DFT results

| Crystal | Theory | Remark | Result |
|---|---|---|---|
| solid solution of molybdenum in aluminum at a temperature of 800 K | DFT-r2SCAN | - | volume added per dissolved atom -2.62 Å³ |
| Bi(0001) on tetragonal zirconia-type HfO2(001) | r2SCAN+rVV10 | this method failed a lab check: a work of adhesion's change between two substrates | work of separation 0.380 J/m²; work of adhesion (at most twice the metal's surface energy) 0.383 J/m² |